Simulation summary

1. polar o-Hf$_{0.5}$Zr$_{0.5}$O$_2$ with 6.25% of the cations replaced by Ti, (111) film, +3% biaxial strain, Hf$_{15}$Zr$_{15}$Ti$_2$O$_{64}$ SQS cell, single domain, axis 1 = long axis, axis 3 ∥ P (fluorite reference): LDA (remark: not checked against measurements; linear only in small strains; functionals disagree widely) piezoelectric constant e33 -2.36 C/m²
2. O vacancy in amorphous In–Ga–Zn–O with a cation ratio In:Ga:Zn of 3:1:1, realization no. 6 of the 168-atom cell, electron chemical potential at the CBM, atomic reference ½O$_2$: HSE06 (relaxed in HSE06) (remark: a learned potential made the glass; not checked against measurements) formation energy at the most stable site (charge +2) 1.63 eV, formation energy at the most stable site (charge 0) 2.29 eV
3. GaAs(110), with one OH on each top Ga and one H on each top As, etch step *Ga + *OH + HBr(g) → *Ga-Br + H2O(g) (HBr turning OH into H2O), lateral cell area of 1.35 nm²: ωB97M-V//r2SCAN+rVV10 (remark: not checked against measurements; a higher saddle may lie on the way; the saddle covers only a later part of the step; the saddle covers only part of the step; the surface is metastable, as it has a lower form) reverse barrier (from the adsorbed products) 0.53 eV
4. gas-phase dissociation AlMe(CF3) → Al(CF3) + CH3: ωB97M-V//ωB97X-D3(BJ) (remark: not checked against measurements) bond dissociation energy at 0 K 1.71 eV
5. CO-precovered Ir(111) (5.8 CO per nm²) with adsorbed Ir(CO), simulation cell of 1.03 nm² in the surface plane: optB88-vdW//rev-vdW-DF2 (remark: the same calculation in rev-vdW-DF2 missed its lab check on clean surfaces) formation energy (against Ir(s), CH4(g), H2O(g) and H2(g)) 2.31 eV, change in adsorption energy from the clean surface (positive if weaker) 0.19 eV
6. dissociation of adsorbed C$_6$H$_6$ into adsorbed cyclo[CCHCHCHCHCH] and adsorbed H on Rh(111): rev-vdW-DF2 C-H distance in the transition state (breaking bond) 1.72 Å, magnitude of the transition state's imaginary frequency (rigid slab) 789 cm-1, net Bader charge on the adsorbate in the transition state -0.18 e, zero-point correction to the forward barrier -0.18 eV
7. amorphous In-Zn-O with In:Zn = 1:1, O atom (bonded to 3 In and 1 Zn; 3.21 Å from the defect) at an O vacancy (charge +2; the missing O was bonded to 4 In; nearest metals In at 2.1 Å, In at 2.3 Å, In at 2.3 Å, In at 2.6 Å and Zn at 3.0 Å): HSE06 on r2SCAN geometries (remark: such values missed their lab check; a learned potential made the glass; the sign means little, as η is near 1) quadrupole coupling C_Q of ¹⁷O 1.92 MHz
8. the aqueous cleavage of the Ge-Si bond of GeH(OH)2-SiH3 (a cluster model of SiGe) by water, 3 further explicit waters, in pure water, direct path with no adduct: LC-ωPBE-D3(BJ)/SMD//B3LYP-D4 (remark: this method missed its lab check; ωB97M-V's barriers for Ge and SiGe are far above those from measured etch rates) Gibbs energy barrier at 25 °C (largest rise from the reactants or any minimum reached first) 176.5 kJ/mol, log10 of the Eyring rate per bond in s⁻¹ (25 °C, in pure water) -18.1
9. ZnO, point defect $\mathrm{Co_{i}}$, most stable configuration on the diffusion path: HSE06 (remark: a rival form or path lies close; a doubtful electronic state; not checked against measurements) relaxation volume (charge +2, Fermi level at the valence band top) 13.2 Å³, relaxation volume (charge +2, Fermi level at the conduction band bottom) 18.4 Å³
10. InGaZnO$_4$ (space group P2/m), ($\mathrm{Mg_{Zn}}$ + $\mathrm{Zn_{Ga}}$) complex, Ga and Zn ordered in rows, charge 0, spin 1/2, about C1 symmetry, nucleus: Mg with 5 O at 1.96 to 2.10 Å, part of the defect, 2.04 Å from the atom with the most spin: PBEsol on HSE06 geometries quadrupole coupling eQVzz/h of ²⁵Mg 6.48 MHz, net spin on the atom (in its Voronoi cell) -0.003 electrons
11. Co(CO)$_2$(NO) + Si$_2$H$_6$ → Co(SiH$_3$)$_2$(CO)$_2$(NO) (gas phase, oxidative addition): r2SCAN-D4//ωB97X-D3(BJ) (remark: the same calculation in ωB97M-V missed its lab check on activation energies; spin-contaminated) transition-state enthalpy at 298 K (relative to the separated reactants, singlet path, step 1 of 2) -31.8 kJ/mol
12. Zn-Zr co-doped wurtzite GaN with 12.5% Zn and 12.5% Zr on the cation sites, stress-free, Ga$_{36}$Zn$_6$Zr$_6$N$_{48}$ SQS supercell, one configuration: r2SCAN+rVV10 density 6.005 g/cm³, effective polar phonon frequency (perpendicular to c) 525 cm-1, effective polar phonon frequency (along c) 431 cm-1
13. interstitial O atom in the vicinity of the a-Al$_2$O$_3$/a-InGaZnO$_4$ interface, 5.0 Å from interface 2 in a-Al$_2$O$_3$, coordinated by 2 Al and 1 O in the 0 charge state and by 3 Al in the -2 charge state: r2SCAN (remark: one site in one model; shallow levels aren't counted) stable charge with the Fermi level at the VBM of amorphous InGaZnO4 0.00 e, stable charge with the Fermi level at the CBM of amorphous InGaZnO4 -2 e
14. SrTiO$_3$ in its perovskite form, (110) film at -1% biaxial strain, space group Imm2, pseudocubic axes a ≤ b, single domain at 0 K and fixed strain: r2SCAN+rVV10 with PBEsol's Born charges and ε∞ (remark: this method missed its lab check; a very soft mode makes the permittivity uncertain normal to the film; functionals disagree over twofold along one direction; functionals disagree on whether it's polar; the cell is polar, so this may be a frozen ferroelectric's response; omits the quantum motion that keeps real SrTiO3 non-polar) lowest principal static permittivity 271, middle principal static permittivity 880, highest principal static permittivity 1030
15. antipolar orthorhombic (Pbca) Hf0.5Zr0.5O2 with Ba on 9.38% of the cation sites and compensating vacancies on 4.69% of the O sites, stress-free, one quasi-random Zr15Hf14Ba3O61 cell: r2SCAN (remark: not checked against measurements) shortest edge of the pseudocubic cell 5.090 Å, middle edge of the pseudocubic cell 5.164 Å, longest edge of the pseudocubic cell 5.299 Å
16. H-passivated Si(111) surface with one H per top-layer Si, ordered monolayer of the alkene C13H26 (Si-H* + R-CH=CH2 → Si-CH2CH2R*, R = undecyl), Γ = 5.21 molecules nm⁻², 2/cell: r2SCAN+rVV10 on rev-vdW-DF2 geometries (remark: not checked against measurements) reaction energy per molecule (from the uncoated surface and the gas, negative if favourable) -1.80 eV